MACE-MPA-0 (machine-learned potential) run on OSc₂Y₂ (P4/mmm) finished: bulk modulus = 75 GPa
SevenNet-0 (machine-learned potential) run on Zr2Pt2GeSi (R3m) finished: bulk modulus = 144 GPa